DFT results

Calculations on the reaction 2 Co(CO)4(g) + 1/2 Si2Cl6(g) + 3/2 H2(g) → Co2Si(s) + 8 CO(g) + 3 HCl(g) with RPBE//rev-vdW-DF2 (remark: this method missed its lab check, putting depositions too far uphill) yield an electronic energy of reaction of 5.20 eV, a reaction free energy ΔG(T = 200 °C, pi = 1 bar for each gas) of 0.34 eV, a reaction free energy ΔG(T = 300 °C, pi = 1 bar for each gas) of -0.60 eV and a reaction free energy ΔG(T = 400 °C, pi = 1 bar for each gas) of -1.51 eV. Calculations on an O atom (bonded to 1 In, 1 Ga and 1 Zn; 3.10 Å from the defect) at an O vacancy (charge +2; the missing O was bonded to 2 In, 1 Ga and 1 Zn; nearest metals Zn at 2.0 Å, In at 2.4 Å, Ga at 2.6 Å, In at 2.8 Å and Zn at 3.2 Å) in a-InGaZnO4 obtained at a quenching rate of 3 K ps⁻¹ with r²SCAN (remark: such values missed their lab check; a learned potential made the glass) yield a C_Q (e²qQ/h) of ¹⁷O of 5.28 MHz and a η (EFG) of 0.26. Calculations on cyclo[C(CH2CH3)(SiI2)CHCHCHCH]* → EtCp* + SiI2* on Ni/Si-terminated NiSi(111) with optB88-vdW//rev-vdW-DF2 (remark: the same calculation in rev-vdW-DF2 missed its lab check) yield a forward barrier Ea,fwd, referenced to the adsorbed reactant of 0.51 eV. With ωB97M-V/SMD//B3LYP-D4, we obtain for the aqueous cleavage of the In-O bond of In(OH)2(H2O)-OIn(OH)2(H2O) (a cluster model of In2O3) by water (3 further explicit waters, in pure water, hydrolysis) (remark: this method missed its lab check; the metal has fewer neighbors than in many solids, so may react far more easily than its film; the metal may hold too few waters; ωB97M-V's barriers on metals are below measured ones; forms with a further bridge, which can be much lower, were left out) a ΔG‡ component at 25 °C from the electronic energy in vacuum of 3.5 kJ/mol, a contribution of implicit solvation to the free energy of activation at 25 °C of 34.0 kJ/mol, a ZPE correction to the activation free energy at 25 °C of 2.4 kJ/mol, a ΔH‡_thermal (25 °C, excl. ZPE) of -3.5 kJ/mol and an entropic barrier −TΔS‡ at 25 °C of 5.3 kJ/mol. Calculations on a 4-atom Cu cluster on bare bixbyite In2O3(111) (lowest heaped or upright form) with r²SCAN+rVV10 yield a shortest Cu-Cu distance in the cluster of 2.34 Å, a shortest distance to a surface O atom of 1.83 Å, a sum of the Bader charges of the cluster atoms of 1.14 e, a Hirshfeld-partitioned net spin moment on the supported cluster of 0.0 μB and an adhesion energy of the cluster to the support, without cluster relaxation energy (positive = attractive) of 6.02 eV. With PBEsol, we obtain for rutile TiO2 with 2 Ti replaced by Y and 1 oxygen vacancy in a supercell of 8 formula units (lowest arrangement found, (110) film at -2% biaxial strain, space group Cm, the ideal rutile cell's axes a ≤ b) (remark: the same calculation in PBEsol on the r2SCAN+rVV10 structure missed its lab check; for one orientation of the dopants; its symmetry isn't settled) an ion-clamped dielectric constant in the a direction of 5.17, an ε∞ along b of 5.19 and an ε∞ (E ∥ c) of 5.80. Calculations on the decomposition of surface-bound SiHOH to surface-bound OH and SiH on silicon-terminated Mo3Si(110) with harmonic transition-state theory on rev-vdW-DF2 (remark: this method missed its lab check on barriers) yield a lg(k_fwd/s⁻¹) at 200 °C of 7.5, a lg(k_fwd/s⁻¹) at 300 °C of 8.4, a lg(k_fwd/s⁻¹) at 400 °C of 9.0 and a base-10 logarithm of the per-site reverse rate constant in s⁻¹ at 300 °C and unit coverages of 10.1. Calculations on the elementary step cyclo[CCH(O)CH2CH2CCHCH2CH2]* + O* -> cyclo[CCH(O)CH2CH2CCHCH2CH]* + OH* on the Ru(0001) surface with harmonic transition-state theory on rev-vdW-DF2 (remark: this method missed its lab check on barriers) yield a log10 k_fwd (s⁻¹ per site, unit coverages) at 200 °C of 0.3, a log10 k_fwd (s⁻¹ per site, unit coverages) at 300 °C of 2.6, a log10 k_fwd (s⁻¹ per site, unit coverages) at 400 °C of 4.2 and a base-10 logarithm of the per-site reverse rate constant in s⁻¹ at 300 °C and unit coverages of 5.4. Calculations on O3 on Ni(111) with optB88-vdW//rev-vdW-DF2 (remark: the same calculation in rev-vdW-DF2 missed its lab check on binding energies; a stray imaginary mode, so a lower structure may lie near; some starts fell apart, so it may be short-lived) yield a harmonic Gibbs free energy of adsorption at 10 Pa and 200 °C of -1.88 eV, a harmonic Gibbs free energy of adsorption at 10 Pa and 300 °C of -1.64 eV and a harmonic Gibbs free energy of adsorption at 10 Pa and 400 °C of -1.40 eV. Calculations on the complex formed by a Li interstitial and a Si vacancy in α-quartz silica (charge -2, spin 1/2, about C1 symmetry, nucleus: Si with 4 O at 1.60 to 1.64 Å, 1.6 Å from the atom with the most spin) with HSE06 (remark: HSE06, which gave the structure, may spread the hole too far; the isotropic part lacks core polarization) yield a smallest-magnitude principal value of the ²⁹Si hyperfine tensor of 28.8 MHz, a ²⁹Si hyperfine parameter A2 (principal values ordered by magnitude) of 30.1 MHz and a silicon-29 hyperfine interaction along the principal axis of strongest coupling of 33.3 MHz. Calculations on TiAl3-type TaNi3 with r²SCAN (remark: not checked against measurements) yield a spin-summed Fermi surface area of 22.9 Å⁻², an average carrier speed at the Fermi level of 5.13 ×10⁵ m/s and a N(EF) of 0.365 states/(eV atom). Calculations on the band of the antisymmetric N-H stretch of NH2 bonded to Al and Hf (one mode per cell) at the reacting site after the step N-H* + HfCl4 → N-HfCl3* + HCl on AlN(10-10), with one NH2 on each top Al and one H on each top N (0.9 nm² cell) with r²SCAN+rVV10 (remark: noisy force constants; the product may have lower forms) yield a vibrational frequency in the harmonic approximation of 3477 1/cm, a fundamental frequency in the Morse oscillator model of 3317 1/cm and a harmonic wavenumber after deuteration (H → D) of 2557 1/cm.